{"compound": "Na2AuSb", "space_group": "#63", "method": "r2SCAN", "formation energy from the elements [eV atom⁻¹]": -0.5}
{"compound": "NaZrIrSn", "space_group": "#216", "method": "r2SCAN", "formation energy from the elements [eV atom⁻¹]": -0.5}
{"compound": "CuCoP2S6", "space_group": "#163", "method": "r2SCAN+rVV10", "formation energy from the elements [eV atom⁻¹]": -0.3}
{"compound": "KTl2BSe3", "space_group": "#11", "method": "r2SCAN", "formation energy from the elements [eV atom⁻¹]": -0.6}
{"compound": "ScGa2", "space_group": "#65", "method": "r2SCAN", "formation energy from the elements [eV atom⁻¹]": -0.6}
{"compound": "GdNiZn", "space_group": "#62", "method": "PBE", "formation energy from the elements [eV atom⁻¹]": -0.4}
{"compound": "K3Na2Mn2I9", "space_group": "#146", "method": "r2SCAN", "formation energy from the elements [eV atom⁻¹]": -1.2}
{"compound": "La3ScO6", "space_group": "R-3", "method": "r2SCAN", "formation energy from the elements [eV atom⁻¹]": -3.7}